Simulation summary

| compound | symmetry | case | theory | remark | result | experiment |
|---|---|---|---|---|---|---|
| brookite TiO$_2$ | - | - | r²SCAN0 | - | computed lowest direct band-gap energy E$_{dir}$ 4.967 eV | band gap 3.2 eV (brookite, approximate) |
| TaVMoRu | F$\bar{4}$3m, no. 216 | - | HSE06 | without LO-TO splitting | highest phonon wavenumber at q = 0 (without LO–TO splitting) 252 cm⁻¹ | - |
| LuOF | R$\bar{3}$m, no. 166 | - | r2SCAN | - | volume per atom 12.4 Å³/atom | - |
| AlBAsSb | Pmm2, no. 25 | +3% axial strain in the [001] direction | r2SCAN | - | volume per atom 21.1 Å³/atom | - |
| WSTe | R3m | +2% biaxial strain in the (0001) plane, other dimensions held | SevenNet-0+D3(BJ) (machine-learned potential) | - | strain energy 8.219 meV atom⁻¹; mean in-plane normal stress in the tension-positive convention 3.075 GPa | - |
| Cd3ZnSe4 | P-43m | - | rev-vdW-DF2 | - | volume per atom 27.9 Å³/atom | - |
| NiGe | P4/nmm, no. 129 | -3% (110) biaxial strain | HISS | - | frequency of the lowest Γ-point optical mode (negative values denote imaginary frequencies) 116.5 cm⁻¹ | - |
| Cd2MnS3 | P63mc | on the lattice of Cd2ZnS3 | vdW-DF-cx | - | total magnetic moment per atom 0.83 μB/atom | - |